compound & space group & case & theory & remark & result \\
\hline
GaBN$_2$ & P3m1 & - & PET-OMAD-S (machine-learned potential) & - & bulk modulus 241 GPa \\
α-TeO2 & P41212 & - & PBE & doubtful & mean distance to the nearest neighbour 1.912 Å \\
Li$_2$NaF$_3$ & I4/mmm & - & PBE & - & volume 10 Å³ per atom \\
NiRuGeSi & Pmn2$_1$ & -2% [100] uniaxial strain & MACE-MPA-0 (machine-learned potential) & - & volume 14 Å³ per atom \\
HfZn$_2$GeO$_6$ & R3 & - & HSE06@PBE & - & computed smallest direct gap 4.647 eV \\
CdNd & Pm$\bar{3}$m & - & PBEsol & - & net moment 1.9 μB per atom \\
antimony sulfoiodide (SbSI) & Pnma & sheared by +1.5% between the [010] and [100] axes & r2SCAN+rVV10 & - & hole mass (harmonic mean over directions) 0.534 m_e \\
K2V2OF10 & P2/c & - & r2SCAN & - & net moment 0.0 μB per atom \\